## N3H13S2O8 (space group C2/c)
r2SCAN+rVV10 results
formation energy: -0.97 eV/atom
experiment: formation enthalpy -2207 kJ/mol, or -0.8798 eV/atom (298 K)

## cesium gold chloride CsAuCl4 (space group C2/c)
r2SCAN+rVV10 results
nearest neighbours (Au–Cl): 2.29 Å
nearest neighbours (Cs–Cl): 3.50 Å

## rubidium silver zirconium chloride RbAgZrCl6 (space group P-31c)
r2SCAN+rVV10 results
mean Bader charge (Rb): 0.89 e
mean Bader charge (Ag): 0.64 e
mean Bader charge (Zr): 2.47 e
mean Bader charge (Cl): -0.67 e

## Mg2Rh12P7 (space group P-6)
r²SCAN results
mean interband ε2 from 800 to 2500 nm: 33

## NiZn2 (space group Cmcm)
r²SCAN results
volume: 12.2 Å³/atom

## CrAl2 (space group Pnma)
r²SCAN results
elastic constant (C44): 86.4 GPa
elastic constant (C55): 58.4 GPa
elastic constant (C66): 102 GPa

## intermetallic V7Ir6 (space group R-3m)
r²SCAN results
magnetic moment: 0.00 μB/atom

## α-ThSi2-type Ge2La (space group I4_1/amd)
r²SCAN results
absorption of a small sphere in water (400 to 700 nm): 17 μm²/μm³
absorption of a small sphere in water (700 to 1350 nm): 5.1 μm²/μm³

## lead neodymium indium chloride PbNdInCl6 (space group P-31c)
r2SCAN+rVV10 results
remark: 4f levels left out
computed least direct gap: 3.78 eV

## intermetallic La4Pd3Zn (space group Pmm2)
r²SCAN results
interband ε2 (3 eV): 10
interband ε2 (5 eV): 6.2

## BiPtSe (space group P3m1)
r²SCAN results
computed band gap with spin-orbit coupling: 0.00 eV
experiment: BiPtSe (pyrite type): band gap 0 eV (a metal, no gap)

## ternary skutterudite Co2Ge3Te3
r2SCAN shifted to the HSE06 gap results
refractive index at long wavelengths: 4.38
electronic permittivity: 19.2
refractive index at 589 nm: 6.14
birefringence at long wavelengths: 0.005
birefringence at 589 nm: 0.002
onset of direct absorption at 1 per μm: 1.24 eV

## strontium palladium silicide Sr3Pd4Si2 (space group C2/m)
r²SCAN results
width of hyperbolic range: 0.86 eV
mean interband ε2 from 800 to 2500 nm: 25

## barium dysprosium ruthenium oxide Ba3DyRu2O9 (space group P6_3/mmc)
r²SCAN results
hole mass (in the ab plane): 3.1 m_e

## intermetallic V2FeIr9 (space group P4/mmm)
r2SCAN + SOC results
magnetic anisotropy constant: 1.20 MJ/m³
magnetic anisotropy energy: 1.2 meV per magnetic atom

## intermetallic BaAu2Al2 (space group C2/c)
r²SCAN results
elastic constant (C11): 97.5 GPa
elastic constant (C12): 69.5 GPa
elastic constant (C13): 50.4 GPa
elastic constant (C22): 82.1 GPa
elastic constant (C23): 50.0 GPa
elastic constant (C33): 87.1 GPa

## O7Pr2Si2 (space group P2_1/c)
r²SCAN results
hole mass (at 32° from the normal to the bc plane): 6.4 m_e
hole mass (along b): 7.2 m_e
hole mass (at 15° from [10−1]): 22 m_e

## chromium molybdenum fluoride CrMoF6 (space group R-3)
r2SCAN+U results
elastic constant (C11): 63.7 GPa
elastic constant (C12): -6.7 GPa
elastic constant (C13): 31.6 GPa
elastic constant (C33): 88.0 GPa
elastic constant (C44): 56.6 GPa
elastic constant (C14): -28.1 GPa

## intermetallic Ta5Tc4Os (space group P4/mmm)
r²SCAN results
mean interband ε2 from 800 to 2500 nm: 18

## SrRh2GeSi (space group I4mm)
r²SCAN results
computed band gap: 0.00 eV

## BaIO4Tc (space group C2/m)
r2SCAN+rVV10 results
energy above hull: 40 meV/atom
cohesive energy: 5.08 eV/atom
density: 4.21 g/cm³
formation energy with spin-orbit coupling: -1.971 eV/atom

## Zr6CrAl2 (space group P-62m)
r²SCAN results
log moment slope with log volume: 2.90
hydrostatic bulk modulus: 91.3 GPa

## barium nickel hafnium sulfide BaNiHfS3 (space group P2_1/m)
r²SCAN results
quadrupole coupling size (Ni): 6.47 MHz
highest NQR line (Ni): 3.44 MHz
field gradient Vzz (Hf): -10.6 ×10²¹ V/m²
field gradient's asymmetry (Hf): 0.84
quadrupole coupling size (Hf): 865 MHz
highest NQR line (Hf): 171 MHz

## intermetallic BaCu2Al2 (space group I4/mmm)
r²SCAN results
quadrupole coupling size (Cu): 7.31 MHz
highest NQR line (Cu): 3.65 MHz
field gradient Vzz (Al): -0.33 ×10²¹ V/m²
field gradient's asymmetry (Al): 0.00
quadrupole coupling size (Al): 1.19 MHz
highest NQR line (Al): 0.356 MHz

## rubidium scandium tin fluoride RbScSn2F8 (space group P-1)
r²SCAN results
electron mass (at 6° from the normal to the ab plane): 0.39 m_e
electron mass (at 13° from [110]): 1.6 m_e
electron mass (at 17° from [1−10]): 1.8 m_e

## BrH2Sc (space group R-3m)
r2SCAN+rVV10 results
field gradient Vzz (Sc): 1.00 ×10²¹ V/m²
field gradient's asymmetry (Sc): 0.00
quadrupole coupling size (Sc): 5.31 MHz
highest NQR line (Sc): 1.14 MHz
field gradient Vzz (Br): 7.02 ×10²¹ V/m²
field gradient's asymmetry (Br): 0.00

## CaMg2Pt2 (space group P4/mbm)
r²SCAN results
shear modulus: 37.8 GPa
Young's modulus: 100 GPa
Poisson ratio: 0.33
density: 8.76 g/cm³
hydrostatic bulk modulus: 97.0 GPa
universal anisotropy index: 1.2

## bismuth zirconium chloride BiZrCl2 (space group P-1)
r2SCAN+rVV10 results
distance to the next valence band: 0.64 eV

## CdSnBi2 (space group I-42d)
r2SCAN+rVV10 results
absorption of a small sphere in water (400 to 700 nm): 12 μm²/μm³
absorption of a small sphere in water (700 to 1350 nm): 5.9 μm²/μm³

## BiPtAlO6 (space group P-31c)
r²SCAN results
quadrupole coupling size (Al): 1.22 MHz
highest NQR line (Al): 0.367 MHz
field gradient Vzz (O): -13.5 ×10²¹ V/m²
field gradient's asymmetry (O): 0.84
quadrupole coupling size (O): 8.34 MHz
highest NQR line (O): 2.26 MHz

## Fe3Ir (space group Immm)
r²SCAN results
magnetic moment: 2.38 μB/atom

## C6H4Cl2CuN2 (space group P2_1/c)
r2SCAN+rVV10 results
gap slope with pressure: -81.3 meV/GPa
computed gap slope with log volume: 1.18 eV
computed least direct gap slope with log volume: 0.95 eV
log moment slope with log volume: 0.03
hydrostatic bulk modulus: 14.5 GPa